Ba4Te2SeS [P2/m, No. 10] by r²SCAN+rVV10 → energy above hull 24 meV/atom, cohesive energy 4.70 eV/atom, density 4.93 g/cm³, formation energy with spin-orbit coupling -2.240 eV/atom